Calculated properties

## C on O's site with added H near the interface of amorphous SiO2 on amorphous InGaZnO4, 6.4 Å into the amorphous InGaZnO4 from interface 2
HISS results
remark: one site in one model; includes a wider rearrangement of the stack; an unsure charge correction; its depth differs with its charge; not checked against measurements
defect passivation energy, H₂ molecule reference, mid-gap Fermi level of amorphous InGaZnO₄ (negative = energy released): -2.08 eV

## HfO2/SiO2 on Si(001), O atom (bonded to 1 Si at 1.66 Å and 2 Hf at 2.11 to 2.28 Å; 4.7 Å from the defect's centre; 0.4 Å into the amorphous SiO2 from the SiO2/HfO2 interface nearest the channel's upper face) at an O vacancy (charge 0; 0.5 Å into the amorphous SiO2 from the SiO2/HfO2 interface nearest the channel's upper face) in a stack
HSE06 ΔSCF results
remark: atoms' shifts narrowly missed their lab check; one small model of the interface; a final state kept from drawing electrons into an empty level
ΔBE of O 1s (reference: mean line inside the a-SiO₂ on top of the channel, defect absent): -0.05 eV

## insertion reaction MoCl₅ + GeH₂ → Mo(GeH₂Cl)Cl₄ in the gas phase
collision theory for hard spheres 5 Å across results
remark: not checked against measurements; no saddle was found, and the real rate may be far lower; may be far slower at low pressure
decadic logarithm of an upper limit on the reaction rate constant in cm³ per molecule per second at 100 °C in the high-pressure limit: -9.5
decadic logarithm of an upper limit on the reaction rate constant in cm³ per molecule per second at 200 °C in the high-pressure limit: -9.5
decadic logarithm of an upper limit on the reaction rate constant in cm³ per molecule per second at 300 °C in the high-pressure limit: -9.4
decadic logarithm of an upper limit on the reaction rate constant in cm³ per molecule per second at 400 °C in the high-pressure limit: -9.4

## monoclinic ZrO2 [P21/c], Al on Zr's site next to F on O's site, charge +1, spin 1/2, on the O site with 3 Zr at a mean 2.09 Å, about C1 symmetry, nucleus: F with 2 Zr at 2.22 to 2.23 Å and 1 Al at 2.38 Å, part of the defect, 2.64 Å from the atom with the most spin
DFT-HSE06 results
remark: a lower, rearranged state exists
local spin population from Voronoi analysis: 0.002 electrons
p-projected spin magnetization within the atom's PAW sphere: 0.003 electrons

## amorphous In-Ga-Zn oxide (In:Ga:Zn = 2:1:1), O atom (neighbours Ga at 1.90 Å (which has 3 O), Zn at 1.91 Å (4 O), In at 2.12 Å (5 O); 2.48 Å from the defect) at an O vacancy holding one H (charge -1; as H on metal; the missing O was bonded to 1 In, 1 Ga and 1 Zn; nearest metals Ga at 1.5 Å, In at 1.8 Å, Zn at 2.1 Å, In at 3.6 Å and In at 3.6 Å)
LAK ΔSCF on r2SCAN geometries results
remark: not checked against measurements; a learned potential made the glass; it may ionize in a larger cell; metals trap two of the electrons, and in HSE06 such forms are almost never as stable as charge +1; without the cell's charged background, about 0.2 eV higher per unit of positive charge
O 1s XPS binding energy shift vs. the mean over O atoms in the defect-free film: -0.69 eV

## amorphous InGaZnO₄ with a low mass density of 5.53 g cm⁻³, O atom (bonded to 2 Ga and 1 Zn; 2.85 Å from the defect) at interstitial H (charge +1; as a hydroxyl; nearest metals Zn at 2.4 Å, Ga at 2.7 Å, Zn at 2.8 Å, Ga at 2.8 Å and Zn at 2.9 Å)
DFT-r2SCAN results
remark: not checked against measurements; a learned potential made the glass; without the cell's charged background, about 0.2 eV higher per unit of positive charge; with the core hole its sign may differ
O 1s BE shift (initial state only) vs. mean O BE of the defect-free film: 0.39 eV
O 1s binding energy shift in the initial-state approximation, relative to the same atom without the defect: 0.08 eV

## Nb-doped Rh(111) (one substitutional Nb in the topmost layer)
rev-vdW-DF2 results
perpendicular height of niobium measured from the outermost atoms of the clean surface: 0.02 angstrom
off-site displacement of Nb: 0.02 angstrom
nearest-neighbor Nb–Rh distance: 2.64 angstrom
Bader effective charge of Nb: 1.29 e
maximum relaxation distance of any host atom: 0.03 angstrom

## the reaction Al(C2H5)3Cl* + Cu* → Al(C2H5)2Cl* + Cu(C2H5)* on Al/Cu-terminated θ-CuAl2(101)
rev-vdW-DF2 results
remark: this method missed its lab check; only an estimate, as no saddle converged
ΔE‡ from the separately adsorbed reactants: 0.21 eV